Computed values

LAK gives MgCdHg₂S₄ (P4mm) (remark: doubtful: it includes the strain energy of another functional's geometry) a ΔHf of -0.5 eV atom⁻¹.